Formula & Symmetry & System & Method & Remark & Result \\
\hline
the reaction Ru(chd)* → Ru* + chd* on Ru(0001) precovered with 1.9 C6H6 per nm² & - & 1.59 nm² cell, chd: 1,3-cyclohexadiene & rev-vdW-DF2 & this method missed its lab check on clean surfaces' barriers; the saddle is mainly another motion than the bond's breaking; the clean surface's cell may differ in width & transition-state destabilisation relative to the clean surface, both energies referenced to the gas (positive = less stable) 2.21 eV \\
clean copper (111) surface & - & ordered monolayer of the carboxylic acid C19H38O2 (R-COOH → RCOO* + ½ H2, R = octadecyl), 5.21 molecules per nm², 2 per cell & r2SCAN+rVV10 on rev-vdW-DF2 geometries & not checked against measurements & energy change per molecule on reaction of the gas with the uncoated surface (negative if energy is released) -2.33 eV; WF of the uncoated surface 4.95 eV \\
InGaZnO4 (amorphous) & - & O atom (bonded to 1 In and 2 Ga; 2.71 Å from the defect) at interstitial H (charge -1; as H on metal; nearest metals In at 2.1 Å, In at 2.1 Å, Zn at 2.7 Å, Ga at 2.7 Å and In at 2.7 Å) & LAK on r2SCAN geometries & such values missed their lab check; a learned potential made the glass; usually not the lowest form at this charge & nuclear quadrupole coupling constant C_Q of ¹⁷O 4.68 MHz \\
alpha-quartz SiO2 & P3221 & B on Si's site, charge 0, spin 1/2, about C1 symmetry, nucleus: Si with 4 O at 1.61 Å, 4.14 Å from the atom with the most spin & r2SCAN on HSE06 geometries & the isotropic part lacks core polarization & A_iso(²⁹Si) -1.00 MHz; axial spin-dipolar term b of the ²⁹Si A-tensor (A∥ = a_iso + 2b) -0.36 MHz \\
hydroxylated (-111) surface of monoclinic ZrO2, with 4.5 bridging OH groups per nm² & - & reaction O-H* + Zr(NMe2)4 → O-Zr(NMe2)3* + HNMe2 (Zr(NMe2)4 = tetrakis(dimethylamido)zirconium) at a full inhibitor layer of (dimethylamino)trimethylsilane (bound by SiMe3(NMe2) + H* → SiC3H9* + C2H7N; 3.0 per nm²), less one molecule per cell,, 1.33 nm² cell & r2SCAN+rVV10 & not checked against measurements; a higher saddle may lie on the way; an unconfirmed saddle & ΔE_TS (vs. separated reactants) -0.72 eV; ΔE‡ (from the adsorbed state) 0.50 eV; change in transition-state energy on inhibition, inhibited minus uninhibited, most favourable site on each surface 1.87 eV \\
surface-hydroxylated m-HfO2(-111) (2.3 OH_t and 2.3 OH_br per nm²) & - & C atom (bonded to 3 H and N; one of 3 alike) of intact adsorbed Hf(NEtMe)4, coverage 0.76 per nm² & r2SCAN+rVV10 & - & shortest C–H bond length 1.08 Å; d_max(C–H) 1.10 Å; d_C-N 1.46 Å; height h above the top non-H atom of the adsorbate-free slab 3.9 Å \\
the reaction Mo(acac)3* → Mo(CH3C(O)CC(CH3)O)(acac)2* + H* on Mo(110) & - & acac: acetylacetonate & harmonic transition-state theory on r2SCAN+rVV10//rev-vdW-DF2 & the same calculation in rev-vdW-DF2 missed its lab check on barriers & log10 of the forward rate constant in s⁻¹ at 200 °C 5.3; log10 of the forward rate constant in s⁻¹ at 300 °C 6.8; log10 of the forward rate constant in s⁻¹ at 400 °C 7.9; log10 of the site-normalized backward rate constant in s⁻¹ at unit coverages, 300 °C 3.9; log10 of the reactive sticking probability at 300 °C 0.0 \\
bare Co(0001) surface & - & N atom (bonded to 2 C and Si, and to Co of the surface; one of 2 alike) of intact adsorbed SiMe2(NMe2)2, coverage 1.19 per nm² & PBEsol ΔSCF on r2SCAN+rVV10 geometries & not checked against measurements; the hole is probably overscreened in this small cell & binding-energy shift ΔE_B of the N 1s level from that of N bound to 2 C and Si in gaseous (CH3)2Si[N(CH3)2]2 after addition of the adsorbate-free surface's work function φ 0.87 eV \\
diamond cubic Si & - & pair made of a substitutional selenium impurity and a substitutional germanium impurity, charge 0, atom: Se with 3 Si at 2.49 to 2.53 Å and 1 Ge at 2.68 Å, part of the defect & r2SCAN ΔSCF & such values missed their lab check, which had only other elements; one k-point can split like atoms by about 0.3 eV; less sure, as charge may have moved towards the hole & Se 3d BE shift referenced to the selenium-on-silicon defect with charge 0 -0.09 eV; final-state contribution to the Se 3d core-level shift relative to Se on the Si site in charge state 0 -0.01 eV \\
zinc-blende GaSb & F-43m & Mg on Ga's site, in the growth that favours it most, with chemical potentials relative to the elements of -0.82 eV for Mg and -0.42 eV for Ga & r2SCAN+rVV10 with HSE06 band edges + a hydrogenic model with r2SCAN's band mass & an unsure finite-size correction; not checked against measurements & formation energy in the 0 charge state with the Fermi level at the valence band maximum 0.84 eV \\
pristine W(110) & - & reaction C4H9* + H2O → C4H10 + OH* at a full inhibitor layer of butanethiol (bound by BuSH → C4H9* + S* + ½ H2; 2.7 per nm²), 1.48 nm² cell & optB88-vdW//r2SCAN+rVV10 & r2SCAN+rVV10 missed its lab check on layers' densities and losses; includes a rearrangement of the surface & ΔE‡ (from the adsorbed state) 0.81 eV \\
hydrogen interstitial defect in a-Ga-Zn-O, Ga/Zn = 1/2 & - & 156-atom sample no. 1, Fermi level at the conduction band minimum, against ½H2 & DD-PBE0 & a learned potential made the glass; the activation energy is too high, to judge by measurements & combined formation (lowest) and long-range migration energy, E_f + E_b, in the +1 charge state 1.32 eV \\
gas-phase reaction Al(CH3CH(CH2)CH3)2(N(CH3)2) → Al(CH3CH(CH2)CH3)(N(CH3)2) + CH3CH(CH2)CH3 & - & - & rev-vdW-DF2//PBE0-D3(BJ) & not checked against measurements & ΔH_298K of reaction 307.7 kJ mol⁻¹ \\
polycrystalline MnP-type NiSi interconnect line with a 0.5 nm nonconducting liner & - & trench twice as deep as wide, 295 K, diffuse walls, grains as long as the conductor is wide & r2SCAN + a Boltzmann-Landauer line model & not checked against measurements; some of the line model's inputs missed their lab checks; the comparison may favor copper; the grain boundaries' resistance may not be converged; the grain boundaries' resistance may depend on the cell & R_line/R_Cu (2 nm liner) in a 10 nm wide trench 2.27; R_line/R_Cu (2 nm liner) in a 20 nm wide trench 3.60; R_line/R_Cu (2 nm liner) in a 50 nm wide trench 4.62 \\
amorphous mixed oxide of indium, gallium and zinc in the atomic proportions 2:1:1 & - & O atom (bonded to 3 In and 1 Zn at 2.00 to 2.26 Å), defect-free, quenched sample 3 & HSE06 on r2SCAN geometries & such values missed their lab check; a learned potential made the glass & nuclear quadrupole coupling constant C_Q of ¹⁷O 3.36 MHz \\
Al2Ca3Si2 & Immm, #71 & r2SCAN structure, axes a < b < c & HSE06 hybrid DFT & - & G/A (ballistic) across (001) 0.0631 ×10¹⁵ S/m²; G/A (ballistic) across (100) 0.263 ×10¹⁵ S/m²; G/A (ballistic) across (010) 0.222 ×10¹⁵ S/m²; G/A (ballistic) across (110) 0.256 ×10¹⁵ S/m²; G/A (ballistic) across (101) 0.258 ×10¹⁵ S/m²; G/A (ballistic) across (011) 0.218 ×10¹⁵ S/m² \\
stack of C11b WSi2(110) (bottom), 7 atomic layers of Ti-terminated rocksalt TiN(111) (middle) and C11b WSi2(110) (top) & - & listed from the bottom up, matched at 3:7:3 surface cells, strained by up to 1%, each crystal's close-packed rows turned from the last one's by 19° then 19° & r2SCAN meta-GGA & an idealized interface & interlayer distance between the lower WSi2 and TiN 2.32 Å; nearest-neighbor Si-N distance (shortest) across the lower TiN/WSi2 interface 3.43 Å; nearest-neighbor Si-Ti distance (shortest) across the lower TiN/WSi2 interface 2.47 Å; nearest-neighbor W-N distance (shortest) across the lower TiN/WSi2 interface 3.66 Å; nearest-neighbor W-Ti distance (shortest) across the lower TiN/WSi2 interface 2.65 Å \\
isolated neutral Al–Nb atom pair & - & lowest electronic state found, positive if the Nb end is positive & scalar-relativistic r2SCAN & - & dipole moment μ at an interatomic distance of 1.1 Å 2.12 D; dipole moment μ at an interatomic distance of 1.2 Å 2.34 D; dipole moment μ at an interatomic distance of 1.3 Å 2.62 D; dipole moment μ at an interatomic distance of 1.4 Å 3.35 D; dipole moment μ at an interatomic distance of 1.5 Å 3.28 D; dipole moment μ at an interatomic distance of 1.6 Å 3.09 D \\
gaseous CF3CH2I & - & name: 1,1,1-trifluoro-2-iodoethane & binary-encounter-Bethe (BEB) theory on Hartree-Fock orbitals with an ωB97M-V threshold & not checked against measurements & total EI cross section (10 eV) 0.0618 Å²; total EI cross section (12 eV) 0.890 Å²; total EI cross section (15 eV) 2.08 Å²; total EI cross section (20 eV) 3.96 Å²; total EI cross section (30 eV) 7.19 Å²; total EI cross section (50 eV) 10.2 Å² \\
gas-phase dissociative ionization e⁻ + ZnEt(NCO) → Zn(NCO) + C2H5⁺ + 2 e⁻ & - & - & r2SCAN-D4//ωB97X-D3(BJ) & not checked against measurements & thermochemical threshold at 0 K 11.13 eV \\
aqueous-phase hydrolysis of the Si-C linkage by H3O⁺ in the Si(CH3)2(OH)-CH3 cluster representing a low-κ organosilicate dielectric & - & 3 further explicit waters, etchant at 1 mol/L, an alternative to the lowest path found, direct path with no adduct & DLPNO-CCSD(T)/CBS//B3LYP-D4 plus ωB97M-V/SMD solvation & this method missed its lab check; probably too high, as the hydronium must stay beside the bond & ΔG‡(25 °C, largest rise from reactants or any earlier minimum) 175.9 kJ mol⁻¹ \\
NH3(a) → NH2(a) + H(a) on the Al-terminated (001) face of θ-CuAl2 & - & - & rev-vdW-DF2 & - & N–H distance in the transition state, breaking bond 1.56 Å; absolute value of the transition-state imaginary frequency, frozen slab 1203 1/cm; Bader charge on the adsorbate in the transition state (net) -1.15 e; zero-point energy contribution to the forward activation barrier -0.23 eV \\
O vacancy in a stack of orthorhombic Hf0.5Zr0.5O2 between W(001) electrodes & - & 9.0 Å from the electrode's outer plane at interface 2, in the orthorhombic Hf0.5Zr0.5O2, at a site bonded to 1 Hf + 2 Zr, 7.5×10¹³ per cm² & r2SCAN meta-GGA & one site in one model; a lone defect's would differ; not checked against measurements & E_f(E_F,electrode) relative to molecular O2 6.54 eV; energy change on transferring O from this site to an interstitial site within the gate metal (negative if favorable) 6.15 eV; energy change on moving this site's O atom to the closer interface (negative if energetically favorable) 1.54 eV \\
polar dissociation of an isolated GeH(OH) molecule to GeH⁺ and OH⁻ by electron impact & - & - & CCSD(T)//ωB97X-D3(BJ) & not checked against measurements & thermochemical threshold at 0 K 10.29 eV \\
Al-terminated Al3Ti(110) surface with one Al atom at 5.4 Å depth replaced by I & - & - & rev-vdW-DF2 & - & Δz of I from the topmost clean-surface atoms (positive outward) -5.25 Å; distance of I from the ideal lattice position 0.10 Å; d_min(I–Ti) 2.80 Å; d_min(I–Al) 2.83 Å; AIM atomic charge q_I -1.18 e; largest host-lattice atomic displacement u_max 0.29 Å \\
AgLi2Sn & F-43m, #216 & - & DFT (PBEsol) & not checked against measurements & e-ph coupling constant 0.339; transport electron-phonon coupling constant λ_tr 0.330; Allen-Dynes logarithmic average phonon frequency 13.2 meV \\
reaction Ti(CH3CH(CH3)O)2* → Ti(CH3CH(CH3)O)* + CH3CH(CH3)O* on Si-terminated C49-TiSi2(021) (axes a < c < b) & - & - & harmonic transition-state theory on r2SCAN+rVV10//rev-vdW-DF2 & the same calculation in rev-vdW-DF2 missed its lab check on barriers & log10 of the site-normalized backward rate constant in s⁻¹ at unit coverages, 300 °C 6.5 \\
hydrogen-covered germanium (001) 2×1 surface & - & reaction H* + H* → H2(g) (recombinative desorption; both atoms leave one Ge atom) with both atoms from the first of two neighbouring top atoms that aren't dimerised (GeH-H and GeH-H), 2.56 nm² cell & rev-vdW-DF2//r2SCAN+rVV10 & not checked against measurements & reaction energy ΔE_r to the isolated products 0.57 eV; reaction energy with products still adsorbed 0.73 eV \\
W-doped Ir(111) (one substitutional W in the topmost layer) & - & - & rev-vdW-DF2 & - & Δz of W from the topmost clean-surface atoms (positive outward) -0.02 Å; distance of W from the ideal lattice position 0.02 Å; d_min(W–Ir) 2.64 Å; AIM atomic charge q_W 1.10 e; largest host-lattice atomic displacement u_max 0.04 Å \\
amorphous mixed oxide of indium, gallium and zinc in the atomic proportions 1:1:2 & - & metal atom (of those within 4 Å) whose 1s level changes most at an O vacancy (charge +2) & HSE06 ΔSCF on r2SCAN geometries & not checked against measurements; a learned potential made the glass; without the cell's charged background, about 0.2 eV higher per unit of positive charge; some sites aren't minima in HSE06; most sites include a lasting rearrangement of the glass & Ga 2p BE shift vs. the defect-free film's Ga mean (average of 4 Ga sites) 0.57 eV; lowest Ga 2p chemical shift from the mean gallium binding energy in the defect-free film (4 sites where the atom is gallium) 0.29 eV; highest Ga 2p core-level shift among 4 Ga sites, relative to the mean Ga 2p binding energy of the defect-free film 1.15 eV \\
gaseous AlCl3(C2H4)⁺ & - & doublet, in loosely held pieces, cation of: trichloro(ethylene)aluminium & ωB97X-D3(BJ) & DFT may falsely share the charge between the ion's pieces & energy of zero-point vibrations 1.568 eV \\
dissociation of RuO4 into RuO3 and O in the gas phase & - & - & PBE0-D3(BJ)//ωB97X-D3(BJ) & not checked against measurements & bond dissociation energy at 0 K 3.77 eV \\